Simulation summary

When MgCu2-type Al2Sr(100) surface [Fd-3m] (Sr-terminated, with 2 Al beneath) is calculated with r²SCAN, the workfunction is 2.24 eV.
We ran DD-RSH-CAM on S vacancy in hexagonal Ga2S3 [P61] (site 6a at 0.0 0.35 0.87) (remark: further charges may be stable) and found that its (+2/0) thermodynamic transition level above the valence band edge is 1.39 eV and its (+2/0) thermodynamic transition level below the conduction band edge is 2.11 eV.
When a vacancy on the Ti sublattice in O5S2Tb2Ti2 [I4/mmm] is calculated with r²SCAN with HSE06 band edges (remark: 4f levels left out), the (−3/−4) thermodynamic transition level above the valence band edge is 0.46 eV and the (−3/−4) thermodynamic transition level below the conduction band edge is 1.44 eV.
When AlHf4Si4(001) surface [C2/m] (terminated by half a plane of Al, with HfSi beneath) is calculated with r²SCAN, the γ_surf is 1.59 J/m².